Relaxed structures from a DFT study of randomly placed Ar atoms on Ru sites in RuAl (Pm-3m); 2.8 per 100 lattice sites, or 6% of the Ru sites

They can include metastable forms, forms that only their symmetry keeps from distorting, and reference structures, such as a clean host or a free molecule. Many lattices were held, and may come from another functional. Learned potentials proposed many of the starting structures, and made any amorphous part.

A periodic cell (106 Al, 6 Ar and 100 Ru atoms), relaxed in PBEsol with the lattice free:
212
Lattice="-0.0001 -11.998 6.0103 3.001 -5.9993 -12.0208 15.0071 2.9999 3.0056" pbc="T T T"
Al 4.636 -7.344 -10.641
Ru 2.96 -5.963 -9.051
Ru 6.009 -8.994 -9.028
Ru 6.016 -5.994 -9.009
Ru 12.011 -6.003 -9.012
Ar 9.178 -5.844 -8.975
Al 4.234 -10.45 -7.792
Al 7.744 -10.486 -7.759
Al 4.341 -13.614 -7.683
Al 16.297 -4.291 -7.719
Al 7.495 -7.501 -7.5
Al 13.508 -7.543 -7.519
Al 4.498 -7.353 -7.513
Al 4.51 -4.494 -7.503
Al 13.508 -4.485 -7.516
Al 10.617 -7.648 -7.396
Al 7.381 -4.402 -7.395
Al 10.714 -4.393 -7.359
Ar 17.746 -5.812 -6.335
Ar 5.953 -11.918 -6.134
Ru 3.005 -14.97 -6.013
Ru 5.955 -14.907 -6.03
Ru 3.013 -11.989 -6.019
Ru 9.002 -11.992 -6.02
Ru 11.997 -11.989 -6.026
Ru 12.052 -9.061 -5.971
Ru 3.001 -9.02 -5.988
Ru 8.995 -9.022 -6.003
Ru 14.994 -9.032 -6.014
Ru 12.027 -6.056 -6.031
Ru 3.003 -5.999 -5.981
Ru 6.033 -5.978 -5.966
Ru 9.036 -6.015 -5.996
Ru 15.025 -6.004 -6.024
Ru 2.942 -3.064 -6.017
Ru 9.07 -3.07 -6.043
Ru 15.013 -3.005 -6.004
Ru 5.975 -2.969 -5.936
Ru 12.097 -2.967 -5.934
Ar 5.978 -9.212 -5.833
Al 7.415 -16.382 -4.607
Al 13.471 -4.621 -4.583
Al 16.532 -1.455 -4.572
Al 13.427 -1.337 -4.601
Al 4.51 -16.47 -4.521
Al 10.521 -13.498 -4.517
Al 13.486 -13.425 -4.531
Al 10.513 -10.52 -4.479
Al 13.522 -10.529 -4.496
Al 16.491 -10.524 -4.512
Al 10.541 -7.512 -4.497
Al 13.538 -7.529 -4.499
Al 4.481 -4.488 -4.457
Al 7.555 -4.489 -4.479
Al 10.56 -4.516 -4.5
Al 10.522 -1.504 -4.514
Al 4.399 -13.574 -4.366
Al 7.599 -13.58 -4.393
Al 16.422 -7.618 -4.439
Al 4.394 -7.378 -4.359
Al 7.633 -7.388 -4.391
Al 16.455 -4.427 -4.397
Al 7.752 -10.577 -4.255
Al 1.61 -4.367 -4.342
Al 4.262 -10.572 -4.231
Ru 14.921 -14.9 -3.091
Ru 2.977 -15.033 -2.983
Ru 6.01 -15.002 -2.997
Ru 9.06 -15.035 -2.963
Ru 12.016 -14.991 -3.011
Ru 18.001 -14.974 -2.999
Ru 6.009 -12.005 -2.969
Ru 12.006 -12.001 -2.998
Ru 14.999 -11.992 -3.008
Ru 14.995 -9.05 -2.969
Ru 6.007 -9.02 -3.014
Ru 9.053 -8.972 -2.969
Ru 12.039 -9.018 -3.01
Ru 6.024 -5.987 -3.014
Ru 9.072 -5.973 -2.969
Ru 12.06 -6.011 -3.01
Ru 15.044 -6.03 -2.984
Ru 6.026 -2.995 -3.001
Ru 9.068 -3 -2.989
Ru 12.026 -2.989 -2.984
Ru 2.933 -12.074 -2.912
Ru 9.073 -12.093 -2.933
Ru 2.985 -8.997 -2.907
Ru 2.953 -5.961 -2.933
Ru 3.042 -2.94 -2.923
Ar 14.795 -2.865 -2.773
Al 4.488 -13.544 -1.474
Al 7.507 -13.539 -1.47
Al 10.563 -13.53 -1.459
Al 13.499 -13.466 -1.491
Al 16.48 -13.466 -1.535
Al 1.453 -10.533 -1.476
Al 4.499 -10.528 -1.469
Al 7.537 -10.515 -1.493
Al 10.519 -10.499 -1.519
Al 13.503 -10.51 -1.494
Al 16.509 -10.516 -1.492
Al 1.443 -7.484 -1.492
Al 4.54 -7.481 -1.509
Al 7.502 -7.486 -1.524
Al 10.568 -7.488 -1.531
Al 13.514 -7.527 -1.487
Al 16.5 -7.546 -1.451
Al 1.473 -4.476 -1.47
Al 4.524 -4.494 -1.482
Al 7.523 -4.495 -1.51
Al 10.57 -4.529 -1.504
Al 1.488 -1.471 -1.479
Al 10.522 -1.487 -1.479
Al 13.399 -4.669 -1.362
Al 16.591 -4.576 -1.383
Al 4.452 -1.556 -1.381
Al 7.619 -1.61 -1.416
Al 13.332 -1.307 -1.317
Ru 2.954 -8.967 -0.061
Ru 9.069 -8.958 -0.072
Ru 3.042 0.074 -0.054
Ru 2.985 -12.014 0.018
Ru 6.008 -12.021 0.007
Ru 9.022 -12.017 0.004
Ru 11.974 -11.956 -0.026
Ru 15.004 -11.992 0.004
Ru 6.012 -9.017 -0.028
Ru 12.007 -9.004 0.006
Ru 14.993 -9.029 0.013
Ru 3.024 -6.022 -0.033
Ru 6.024 -6.005 -0.017
Ru 9.027 -6.013 -0.042
Ru 15.01 -6.017 0.006
Ru 9.09 -3.072 -0.016
Ru 2.955 -3.025 0.023
Ru 6.02 -2.994 0.003
Ru 12.02 -3.016 0.003
Ru 14.975 -2.984 0.025
Ru 6.027 0.027 -0.018
Ru 9.006 0.012 -0.019
Ru 14.986 0.015 0.044
Ru 11.981 -6.075 0.058
Ru 11.937 0.078 0.073
Al 7.658 -10.387 1.34
Al 4.354 -13.599 1.412
Al 7.67 -13.639 1.404
Al 4.37 -10.381 1.374
Al 7.546 -7.513 1.438
Al 1.559 -4.625 1.408
Al 7.633 -1.595 1.364
Al 4.45 -1.527 1.403
Al 1.491 -13.508 1.533
Al 1.494 -10.5 1.48
Al 10.503 -10.486 1.49
Al 13.49 -10.503 1.507
Al 16.472 -10.539 1.541
Al 1.494 -7.516 1.468
Al 4.5 -7.508 1.463
Al 10.482 -7.528 1.517
Al 13.525 -7.532 1.514
Al 10.488 -4.557 1.493
Al 4.528 -4.521 1.467
Al 7.531 -4.515 1.468
Al 13.504 -4.536 1.501
Al 10.49 -1.506 1.488
Al 13.463 -1.483 1.521
Al 10.466 1.531 1.507
Al 13.488 1.543 1.511
Ar 6.051 -12.006 2.881
Ru 6.055 -9.029 2.916
Ru 6.059 -6.052 2.934
Ru 11.934 -3.066 2.933
Ru 6.065 -2.945 2.947
Ru 2.977 -11.983 3.003
Ru 9.033 -11.996 3.002
Ru 11.99 -11.992 3.013
Ru 2.994 -8.981 2.986
Ru 9.001 -9.008 2.998
Ru 11.999 -9.007 2.996
Ru 14.989 -9.03 3.024
Ru 2.994 -5.983 3
Ru 9.001 -6.016 2.99
Ru 11.995 -6.026 2.978
Ru 14.989 -6.027 3.013
Ru 9.008 -3.012 2.989
Ru 14.976 -3.005 2.986
Ru 11.965 0.005 3.007
Ru 14.964 0.028 3.015
Ru 14.973 -11.979 3.061
Al 4.633 -7.597 4.362
Al 13.45 -4.528 4.446
Al 13.335 -1.671 4.354
Al 1.475 -10.464 4.492
Al 10.511 -10.472 4.503
Al 13.477 -10.482 4.544
Al 7.512 -7.501 4.49
Al 10.521 -7.478 4.474
Al 13.476 -7.539 4.481
Al 7.52 -4.509 4.483
Al 10.497 -4.526 4.492
Al 4.442 -10.368 4.557
Al 7.6 -10.387 4.596
Ru 14.937 -6.058 5.934
Ru 14.937 -3.059 5.925
Ru 6.004 -8.972 6.003
Ru 11.992 -8.976 6.02
Ru 15 -8.98 6.011
Ru 9.078 -8.909 5.984
Ru 12.003 -6.006 5.989
Al 7.635 -10.36 7.364
Al 13.511 -7.477 7.509

A periodic cell (106 Al, 6 Ar and 100 Ru atoms), relaxed in PBEsol with the lattice free:
212
Lattice="-3.0034 6.0087 -12.0147 2.9975 -12.0165 -6.0056 -15.0004 -3.005 -0.0045" pbc="T T T"
Al -10.665 -7.352 -16.693
Al -7.42 -7.389 -16.65
Al -13.49 -7.461 -16.553
Al -7.507 -4.465 -16.565
Al -4.595 -7.609 -16.466
Al -4.613 -4.386 -16.458
Al -1.348 -4.359 -16.436
Ar -9.171 -9.044 -15.236
Ru -6.042 -5.99 -15.083
Ru -2.937 -5.966 -15.124
Ru 0.078 -5.975 -15.079
Ru -9.052 -5.947 -15.083
Ru -2.994 -3.012 -15.056
Ru -12.001 -9.02 -15.043
Ru -14.943 -5.956 -14.997
Ru -11.99 -6.009 -15.033
Ru -15 -3.018 -15.014
Ru -11.997 -3.005 -15.039
Ru -9.018 -3.009 -15.044
Ru -6.037 -2.972 -15.013
Al -4.466 -7.291 -13.778
Al -1.375 -7.388 -13.651
Al -7.553 -7.347 -13.567
Al -4.516 -4.511 -13.591
Al -1.451 -4.5 -13.557
Al -16.544 -1.536 -13.555
Al -4.467 1.488 -13.556
Al -13.503 -10.5 -13.492
Al -13.498 -7.521 -13.526
Al -13.478 -4.488 -13.528
Al -10.521 -4.499 -13.519
Al -7.505 -4.51 -13.545
Al -13.497 -1.518 -13.544
Al -10.521 -1.521 -13.54
Al -7.489 -1.514 -13.536
Al -4.486 -1.525 -13.532
Al -1.529 -1.534 -13.534
Al -7.519 1.483 -13.523
Al -10.618 -10.624 -13.399
Al -10.572 -7.41 -13.443
Ru -3.034 -3.087 -12.079
Ru -15.027 -3.022 -12.059
Ru -15.067 -0.066 -12.099
Ru -8.97 -0.068 -12.067
Ru -12.027 0.047 -12.082
Ru -5.945 0.023 -12.076
Ru -3.047 3.03 -12.061
Ru -11.979 -8.992 -12.027
Ru -9 -9.002 -12.022
Ar -3.082 -8.973 -11.98
Ru -0.048 -8.96 -11.957
Ru -14.989 -5.998 -12.029
Ru -12.045 -6.024 -12.049
Ru -8.999 -6 -12.026
Ru -5.94 -6.045 -12.044
Ru -2.99 -6.01 -12.037
Ru -0.003 -6 -12.019
Ru -12.018 -3.009 -12.025
Ru -8.999 -3.008 -12.05
Ru -5.991 -3.024 -12.042
Ru -2.989 -0.029 -12.026
Ru -15.037 3.004 -12.021
Ru -12.026 2.991 -12.033
Ru -9.02 2.974 -11.975
Ru -5.983 2.952 -12.007
Ar -5.818 -8.992 -11.911
Al -7.402 -4.591 -10.652
Al -1.62 -1.665 -10.666
Al -10.611 -1.447 -10.658
Al -7.356 -1.424 -10.657
Al -13.678 1.345 -10.689
Al -13.437 -4.569 -10.596
Al -10.606 -4.582 -10.625
Al -13.469 -1.45 -10.648
Al -4.473 -1.538 -10.566
Al -10.395 1.341 -10.627
Al -1.617 1.599 -10.645
Al -13.51 -10.455 -10.499
Al -10.51 -10.471 -10.498
Al -13.495 -7.501 -10.528
Al -10.521 -7.463 -10.504
Al -4.49 -4.492 -10.5
Al -1.488 -4.49 -10.525
Al -7.487 1.427 -10.537
Al -16.513 1.467 -10.549
Al -4.457 1.474 -10.508
Al -7.594 -10.611 -10.364
Al -7.615 -7.367 -10.403
Al -1.379 -7.335 -10.367
Al -4.375 4.389 -10.403
Al -4.494 -7.211 -10.262
Al -4.491 -10.773 -10.248
Ru -11.965 -11.951 -9.053
Ru -3.038 -8.96 -9.069
Ru -9.059 -12.027 -8.955
Ru -12.006 -8.974 -9.015
Ru -8.998 -8.965 -9.026
Ru -5.993 -8.984 -9.021
Ru -0.001 -8.973 -8.995
Ru -12.021 -5.965 -9.006
Ru -9.043 -5.932 -8.964
Ru -6.068 -5.928 -8.959
Ru -2.948 -5.93 -8.951
Ru 0.043 -5.912 -8.951
Ar -15.153 -3.058 -8.982
Ru -12.029 -2.991 -9.004
Ar -8.945 -3.038 -8.983
Ru -5.966 -3.004 -9.001
Ru -2.996 -3 -8.995
Ru -0.015 -3.014 -8.989
Ru -12.052 -0.063 -9.046
Ru -9.022 -0.117 -9.046
Ru -5.926 -0.065 -9.047
Ru -2.938 -0.056 -9.024
Ru -15.009 0.002 -9.011
Ru -9.033 2.947 -8.969
Ru -6.011 2.982 -9.011
Ru -2.955 2.956 -8.968
Ru -6.055 -12.058 -8.944
Al -7.487 1.251 -7.724
Al -1.586 -10.354 -7.606
Al 1.631 -10.361 -7.628
Al -4.388 1.38 -7.595
Al -10.539 -13.528 -7.52
Al -13.48 -10.479 -7.526
Al -7.513 -10.477 -7.516
Al -4.513 -10.503 -7.505
Al -10.527 -10.436 -7.539
Al -13.469 -7.488 -7.474
Al -10.518 -7.492 -7.512
Al -7.517 -7.485 -7.492
Al -4.501 -7.471 -7.503
Al -1.49 -7.473 -7.507
Al -4.508 -4.505 -7.466
Al -4.473 -1.516 -7.463
Al -10.515 1.317 -7.523
Al -13.409 -4.594 -7.387
Al -10.632 -4.584 -7.371
Al -1.499 -4.482 -7.441
Al -13.45 -1.421 -7.377
Al -10.619 -1.427 -7.387
Al -7.353 -1.426 -7.381
Al -7.404 -4.583 -7.319
Al -1.627 -1.65 -7.332
Al -1.609 1.6 -7.339
Ru -2.961 -11.981 -6.056
Ar 0.076 -12.01 -6.08
Ru -9.066 -11.945 -6.085
Ru -11.99 -11.98 -6.026
Ru -6.012 -12.009 -6.017
Ru -11.991 -8.996 -5.996
Ru -9.011 -8.991 -6.025
Ru -6.007 -8.987 -6.024
Ru -3.001 -8.988 -6.031
Ru 0.018 -8.971 -6.01
Ru -9.025 -5.993 -5.992
Ru -5.97 -6.046 -5.95
Ru -3.003 -6.008 -5.986
Ru 0.006 -6.022 -5.998
Ru -15.017 -3.018 -5.971
Ru -12.008 -3.001 -5.989
Ru -5.997 -3.007 -5.966
Ru 0.012 -3.012 -5.985
Ru -8.974 -0.035 -5.97
Ru -2.997 -0.009 -5.964
Ru -5.968 0.052 -5.951
Ru -12 -6.068 -5.916
Ru -3.05 -3.061 -5.923
Ru -9.011 -2.99 -5.946
Ru -15.049 -0.021 -5.95
Ru -12.01 0.069 -5.946
Al -7.529 -10.482 -4.561
Al -10.493 -10.488 -4.51
Al -13.505 -7.567 -4.503
Al -10.48 -7.533 -4.481
Al -7.515 -7.517 -4.509
Al -4.498 -7.533 -4.498
Al -1.512 -7.514 -4.507
Al 1.526 -7.498 -4.495
Al -13.491 -4.5 -4.493
Al -10.511 -4.502 -4.47
Al -7.516 -4.532 -4.489
Al -4.517 -4.539 -4.463
Al -1.491 -4.531 -4.501
Al -13.499 -1.499 -4.499
Al -10.539 -1.498 -4.461
Al -4.495 -1.518 -4.462
Al -1.507 -1.533 -4.483
Al -1.524 1.507 -4.457
Al -7.482 -1.512 -4.44
Al -4.375 1.402 -4.363
Ru 0.043 -3.054 -3.057
Ru -12.011 -6.031 -3.016
Ru -9.008 -6.014 -2.995
Ru -6.009 -6.04 -3.005
Ru -2.993 -6.027 -3.002
Ru -0.006 -6.036 -3.022
Ru -6.034 -3.061 -3.014
Ru -15.008 -3.003 -3.013
Ru -12.023 -2.997 -2.995
Ru -9.013 -3.014 -2.976
Ru -2.998 -3.033 -2.984
Ru -5.929 -0.045 -2.918
Ru -2.964 -0.033 -2.922
Al -4.591 -1.688 -1.554
Al -1.376 -1.637 -1.643
Al -13.511 -4.512 -1.54
Al -10.55 -4.504 -1.531
Al -7.483 -4.516 -1.509
Al -10.538 -1.518 -1.484
Al -7.494 -1.529 -1.491
Ru -14.996 -3.001 -0.024

A periodic cell (106 Al, 6 Ar and 100 Ru atoms), relaxed in PBEsol with the lattice free:
212
Lattice="-0.0024 -6.0006 11.9867 -9.0274 9.0004 5.995 -12.0417 -9.0062 -2.9968" pbc="T T T"
Al -13.578 -7.529 -1.472
Al -10.64 -7.64 -1.384
Ru -12.05 -9.019 0.005
Ru -15.071 -6.001 -0.012
Ru -12.038 -6.003 -0.02
Ru -9.016 -6 -0.033
Ru -9.021 -2.991 -0.026
Ru -5.947 -2.941 0.071
Al -13.529 -7.482 1.467
Al -10.562 -7.513 1.469
Al -16.551 -4.503 1.498
Al -13.603 -4.513 1.462
Al -10.51 -4.482 1.455
Al -7.518 -4.472 1.461
Al -4.475 -4.507 1.472
Al -13.586 -1.48 1.528
Al -10.518 -1.47 1.492
Al -7.534 -1.496 1.494
Al -4.488 -1.459 1.536
Al -1.503 -1.479 1.511
Al -4.497 1.518 1.51
Al -16.439 -1.639 1.603
Ru -8.999 -6.046 2.886
Ru -6.006 -6.008 2.857
Ru -12.05 -5.908 2.919
Ru -6.07 0.055 2.949
Ru -12.062 -9.007 2.991
Ru -9.03 -9.009 2.956
Ru -15.099 -6.068 2.956
Ru -15.021 -3.054 3.036
Ru -18.069 -2.996 2.993
Ru -12.043 -3 2.96
Ru -9.032 -2.992 2.968
Ru -6.015 -2.999 2.977
Ru -3.005 -3.008 2.995
Ru -21.049 -0.008 3.002
Ru -18.054 -0.037 3.019
Ru -15.113 0.045 2.955
Ru -12.032 -0.009 3.002
Ru -3.025 0 3.038
Ru -9.002 0.051 2.951
Ru -9.061 3.004 2.99
Ru -6.053 3.035 2.99
Al -10.646 -7.372 4.315
Al -7.396 -7.337 4.343
Al -10.394 -4.605 4.344
Al -10.662 -10.576 4.393
Al -13.452 -7.399 4.365
Al -13.667 -4.641 4.393
Al -4.655 -4.631 4.355
Al -7.531 -4.537 4.411
Al -13.651 -1.403 4.363
Al -10.405 -1.402 4.37
Al -4.662 -1.41 4.384
Al -1.426 -1.402 4.395
Al -4.586 1.524 4.449
Al -13.434 -10.47 4.522
Al -16.587 -4.53 4.481
Al -19.585 -1.547 4.524
Al -16.536 -1.539 4.516
Al -7.537 -1.483 4.456
Al -13.52 1.456 4.516
Al -10.526 1.502 4.48
Al -7.54 1.513 4.493
Al -13.489 4.537 4.546
Al -10.56 4.49 4.499
Al -7.578 4.513 4.494
Al -16.409 1.351 4.642
Ar -8.971 -8.862 5.834
Ar -2.997 -3.132 5.855
Ar -12.034 -3.005 5.941
Ru -6.079 3.054 5.942
Ru -12.051 -11.99 5.997
Ru -12.036 -8.922 5.99
Ru -15.066 -6.028 5.995
Ru -12.024 -5.995 5.985
Ru -9.025 -6.004 5.977
Ru -6.024 -6.004 5.989
Ru -18.049 -3.026 6.006
Ru -15.059 -3.046 5.996
Ru -9.007 -3.033 5.978
Ru -6.098 -3.045 5.953
Ru -14.987 -0.091 6.03
Ru -18.06 -0.024 5.988
Ru -12.009 -0.015 5.985
Ru -9.033 -0.017 5.98
Ru -6.021 -0.013 5.985
Ru -3.045 0.018 5.966
Ru -15.021 2.99 5.97
Ru -12.017 2.97 5.989
Ru -9.039 2.999 5.989
Ru -9.084 5.945 6.046
Ru -12.015 6 6.037
Ar -15.147 -8.848 6.095
Al -16.528 1.453 7.431
Al -7.512 1.495 7.431
Al -4.678 1.613 7.365
Al -10.657 -10.485 7.469
Al -4.502 -7.483 7.526
Al -16.584 -4.518 7.526
Al -7.52 -4.539 7.543
Al -19.567 -1.527 7.478
Al -16.558 -1.533 7.498
Al -7.536 -1.514 7.49
Al -4.698 -1.534 7.473
Al -13.514 1.467 7.477
Al -10.516 1.477 7.493
Al -10.538 4.453 7.507
Al -7.512 4.508 7.506
Al -13.43 -10.587 7.565
Al -16.717 -7.37 7.649
Al -13.419 -7.384 7.633
Al -10.62 -7.399 7.611
Al -7.372 -7.409 7.601
Al -13.638 -4.637 7.582
Al -10.395 -4.604 7.615
Al -4.629 -4.597 7.594
Al -1.417 -4.599 7.621
Al -13.59 -1.407 7.612
Al -10.398 -1.41 7.603
Ru -15.022 -9.049 8.938
Ru -14.979 -3.012 8.921
Ru -8.967 2.935 8.933
Ru -12.015 -9.01 8.994
Ru -9.009 -8.969 9.028
Ru -6.004 -9.014 8.998
Ru -8.986 -6.087 9.039
Ru -15.081 -6.042 9.039
Ru -3.01 -5.988 9.005
Ru -18.081 -3.002 9.027
Ru -12.024 -3.017 9.004
Ru -9.023 -3.016 8.999
Ru -6.017 -3.006 9.003
Ru -3.019 -2.996 8.998
Ru -15.078 0.019 9.023
Ru -12.008 -0.008 8.98
Ru -8.961 0.026 9.027
Ru -6.087 0.018 9.023
Ru -12.038 2.994 8.979
Ru -6.024 2.977 9
Ru -9.042 5.983 8.994
Ru -12.056 -12.021 9.077
Ru -18.116 -5.968 9.089
Ru -5.999 -6.001 9.093
Ru -12.02 -5.922 9.061
Ar -9 -11.943 9.297
Al -10.403 4.326 10.33
Al -16.456 -7.66 10.382
Al -19.698 -4.398 10.425
Al -16.443 -4.388 10.405
Al -16.436 -1.613 10.376
Al -13.527 1.522 10.442
Al -13.559 -10.483 10.52
Al -13.523 -7.525 10.48
Al -10.579 -7.483 10.544
Al -4.476 -7.505 10.511
Al -13.559 -4.48 10.512
Al -10.496 -4.504 10.526
Al -7.54 -4.498 10.506
Al -4.505 -4.494 10.535
Al -1.492 -4.518 10.512
Al -13.524 -1.495 10.479
Al -10.548 -1.506 10.467
Al -7.529 -1.54 10.513
Al -10.529 1.499 10.469
Al -7.521 4.487 10.478
Al -7.341 -10.352 10.64
Al -10.694 -10.346 10.642
Al -7.469 -7.502 10.557
Al -4.638 -1.625 10.603
Al -7.542 1.529 10.556
Ar -18.056 -6.144 11.945
Ru -9.104 -0.058 11.945
Ru -9.097 5.974 11.916
Ru -15.072 -8.997 11.976
Ru -15.029 -6.024 11.969
Ru -12.062 -5.989 12
Ru -9.031 -5.993 12.003
Ru -6.006 -5.988 12.015
Ru -3.011 -6.002 12.011
Ru -18.059 -2.975 12.022
Ru -15.036 -2.974 11.99
Ru -12.032 -2.99 11.977
Ru -9.047 -2.995 12
Ru -6.06 -3.04 12.033
Ru -2.996 -2.995 11.98
Ru -14.988 0.043 11.952
Ru -12.046 0.024 11.977
Ru -6.032 -0.015 11.991
Ru -12.047 2.997 11.982
Ru -9.058 3.006 12.008
Ru -12.093 -8.944 12.072
Al -7.678 1.346 13.358
Al -19.701 -4.476 13.495
Al -13.528 -4.493 13.474
Al -10.567 -4.489 13.479
Al -7.553 -4.468 13.476
Al -16.421 -4.437 13.463
Al -16.381 -1.486 13.479
Al -13.508 -1.479 13.47
Al -10.576 -1.5 13.489
Al -7.564 -1.5 13.475
Al -4.514 -1.523 13.471
Al -10.56 1.482 13.48
Ru -14.95 -2.99 15.039
Ru -12.057 -2.998 14.984
Ru -12.032 0.009 15.004
Ru -9.055 -0.005 14.987
Ru -6.046 -0.033 14.986
Ru -9.019 2.929 15.005
Al -10.552 1.491 16.518
Al -7.66 1.357 16.616
